DFT results

Calculations on Si nitride Si-N bond cleavage by H₂PO₄⁻ (Si(NH₂)F₂-N(SiH₃)₂ cluster, aqueous phase) (extra explicit waters: 3, etchant: 1 M, mechanism: associative) with LC-ωPBE-D3(BJ)/SMD//B3LYP-D4 (remark: this method missed its lab check; the change with temperature is unreliable; rough, as its top isn't a saddle; ωB97M-V's Si-N barriers are far below those from measured etch rates) yield a log10 of the Eyring rate per bond in s⁻¹ (80 °C, 1 mol/L of etchant) of 6.6 and a log10 of the Eyring rate per bond in s⁻¹ (160 °C, 1 mol/L of etchant) of 6.0. Calculations on the aqueous cleavage of the W-O bond of WO2(OH)-OWO2OH (a cluster model of WO3) by F⁻ (1 further explicit water, etchant at 1 mol/L, a path on which the metal first binds the new group) with PBE0-D3(BJ)/SMD//B3LYP-D4 (remark: this method missed its lab check; the change with temperature is unreliable; rough, as its top isn't a saddle; the metal has fewer neighbors than in many solids, so may react far more easily than its film; the metal may hold too few waters; with so few waters the barrier may be far off; ωB97M-V's barriers on metals are below measured ones; forms with a further bridge, which can be much lower, were left out) yield a log10 of the Eyring rate per bond in s⁻¹ (80 °C, 1 mol/L of etchant) of 7.7. Calculations on HBr-mediated Ga–As bond scission in the GaAs model cluster GaCl₂(H₂O)-AsH₂ in water (3 extra explicit H2O, [preassociated etchant] = 1 M, via initial coordination of the entering group to the metal) with ωB97M-V/C-PCM//B3LYP-D4 (remark: this method missed its lab check; the change with temperature is unreliable; the metal has fewer neighbors than in many solids, so may react far more easily than its film; the metal may hold too few waters; ωB97M-V's barriers on metals are below measured ones) yield a log10 of the Eyring rate per bond in s⁻¹ (80 °C, 1 mol/L of preassociated etchant) of 4.7. Calculations on the aqueous cleavage of the Si-Br bond of Si(SiH3)3-Br (a cluster model of silicon after a halogen's etch) by HF (6 further explicit waters, etchant at 1 mol/L, associative path) with ωB97M-V/C-PCM//B3LYP-D4 (remark: this method missed its lab check; the change with temperature is unreliable; rough, as its top isn't a saddle) yield a log10 of the Eyring rate per bond in s⁻¹ (80 °C, 1 mol/L of etchant) of 4.5. With PBE0-D3(BJ)/SMD//B3LYP-D4, we obtain for neutral aqueous hydrolysis of In(OH)₂(H₂O)–PH₂ (a cluster mimicking InP) at the In–P bond (microsolvated by 4 additional waters, hydrolysis in pure water) (remark: this method missed its lab check; the change with temperature is unreliable; the metal has fewer neighbors than in many solids, so may react far more easily than its film; the metal may hold too few waters; ωB97M-V's barriers on metals are below measured ones) a log10 of the Eyring rate per bond in s⁻¹ (80 °C, in pure water) of 0.8 and a log10 of the Eyring rate per bond in s⁻¹ (160 °C, in pure water) of 0.9. Calculations on the aqueous cleavage of the Ti-O bond of Ti(OH)3-OTi(OH)3 (a cluster model of TiO2) by F⁻ (4 further explicit waters, etchant at 1 mol/L, a path on which the metal first binds the new group) with PBE0-D3(BJ)/SMD//B3LYP-D4 (remark: this method missed its lab check; the change with temperature is unreliable; the metal has fewer neighbors than in many solids, so may react far more easily than its film; the metal may hold too few waters; ωB97M-V's barriers on metals are below measured ones; forms with a further bridge, which can be much lower, were left out) yield a log10 of the Eyring rate per bond in s⁻¹ (80 °C, 1 mol/L of etchant) of 5.6. With PBE0-D3(BJ)/SMD//B3LYP-D4, we obtain for the aqueous cleavage of the Sn-O bond of Sn(CH3)(OH)2-OSn(OH)2CH3 (a cluster model of a tin-oxo resist) by water (3 further explicit waters, in pure water, hydrolysis) (remark: this method missed its lab check; the change with temperature is unreliable; the metal has fewer neighbors than in many solids, so may react far more easily than its film; the metal may hold too few waters; ωB97M-V's barriers on metals are below measured ones; forms with a further bridge, which can be much lower, were left out) a log10 of the Eyring rate per bond in s⁻¹ (80 °C, in pure water) of 9.4 and a log10 of the Eyring rate per bond in s⁻¹ (160 °C, in pure water) of 8.3. With ωB97M-V/C-PCM//B3LYP-D4, we obtain for the aqueous cleavage of the Si-Si bond of SiH(SiH3)2-SiH3 (a cluster model of silicon) by HF2⁻ (2 further explicit waters, etchant at 1 mol/L, associative path) (remark: this method missed its lab check; the change with temperature is unreliable) a log10 of the Eyring rate per bond in s⁻¹ (80 °C, 1 mol/L of etchant) of -4.3. Calculations on the aqueous oxidation of the Si-H bond of Si(OSiH3)(SiH3)2-H (a cluster model of silicon's native oxide) by H2O2 with F⁻ (nonconcerted oxidation, 3 additional explicit H₂O, 1 M preformed etchant complex) with r2SCAN-D4/SMD//B3LYP-D4 (remark: this method missed its lab check; the change with temperature is unreliable) yield a log10 of the Eyring rate per bond in s⁻¹ (80 °C, 1 mol/L of preassociated etchant) of 4.0. With LC-ωPBE-D3(BJ)/SMD//B3LYP-D4, we obtain for aqueous Si-N scission with HF₂⁻ as the etching species (Si(NH₂)₃-NHBH₂ cluster for SiBN) (extra explicit waters: 3, etchant: 1 M, mechanism: associative) (remark: this method missed its lab check; the change with temperature is unreliable; probably overstates the barrier, as another protonated group would leave first; ωB97M-V's Si-N barriers are far below those from measured etch rates) a log10 of the Eyring rate per bond in s⁻¹ (80 °C, 1 mol/L of etchant) of 1.5. Calculations on the aqueous oxidation of the Si-Si bond of Si(SiH3)(OH)2-SiH3 (a cluster model of silicon) by ClO⁻ (3 further explicit waters, etchant at 1 mol/L, one-step oxidation) with LC-ωPBE-D3(BJ)/SMD//B3LYP-D4 (remark: this method missed its lab check; the change with temperature is unreliable; only the oxidant's O transfer was searched, and its Cl transfer may be much faster) yield a log10 of the Eyring rate per bond in s⁻¹ (80 °C, 1 mol/L of etchant) of 4.1. Calculations on the aqueous cleavage of the Si-O bond of SiF3-OSiH3 (a cluster model of SiO2) by acid hydrolysis with H3O⁺ (1 further explicit water, etchant at 1 mol/L, associative path) with r2SCAN-D4/SMD//B3LYP-D4 (remark: this method missed its lab check; the change with temperature is unreliable; with so few waters the barrier may be far off) yield a log10 of the Eyring rate per bond in s⁻¹ (80 °C, 1 mol/L of etchant) of -4.6 and a log10 of the Eyring rate per bond in s⁻¹ (160 °C, 1 mol/L of etchant) of -3.0. Calculations on the aqueous cleavage of the Si-O bond of Si(OH)2-O in the ring Si(OH)2O(SiH2O)2 (a cluster model of strained SiO2) by two HF (microsolvated by 3 additional H2O, c(preassociated etchant) = 1 mol/L, associative path) with PBE0-D3(BJ)/SMD//B3LYP-D4 (remark: this method missed its lab check; the change with temperature is unreliable) yield a log10 of the Eyring rate per bond in s⁻¹ (80 °C, 1 mol/L of preassociated etchant) of 3.1. Calculations on the oxidation of the Si-C bond in Si(OSiH₃)(OH)₂-CH₃ (a low-k organosilicate cluster model) by HO₂⁻ in aqueous solution (extra explicit H2O: 3, etchant: 1 mol/L, reaction type: multistep oxidation) with LC-ωPBE-D3(BJ)/SMD//B3LYP-D4 (remark: this method missed its lab check; the change with temperature is unreliable) yield a log10 of the Eyring rate per bond in s⁻¹ (80 °C, 1 mol/L of etchant) of -10.8. Calculations on SiGe etching by aqueous OH⁻ plus N(CH₃)₄⁺ (cluster Si(GeH₃)₃-GeH₃, Si-Ge bond broken) (microsolvated by 3 additional H2O, c(preassociated etchant) = 1 mol/L, associative path) with r2SCAN-D4/SMD//B3LYP-D4 (remark: this method missed its lab check; the change with temperature is unreliable; ωB97M-V's barriers for Ge and SiGe are far above those from measured etch rates) yield a log10 of the Eyring rate per bond in s⁻¹ (80 °C, 1 mol/L of preassociated etchant) of 2.6. With ωB97M-V/C-PCM//B3LYP-D4, we obtain for the aqueous oxidation of the Si-Si bond of Si(SiH3)2F-SiH3 (a cluster model of silicon) by H2SO5 (3 further explicit waters, etchant at 1 mol/L, its parts already together, multistep oxidation) (remark: this method missed its lab check; the change with temperature is unreliable) a log10 of the Eyring rate per bond in s⁻¹ (80 °C, 1 mol/L of preassociated etchant) of -7.2 and a log10 of the Eyring rate per bond in s⁻¹ (130 °C, 1 mol/L of preassociated etchant) of -5.9.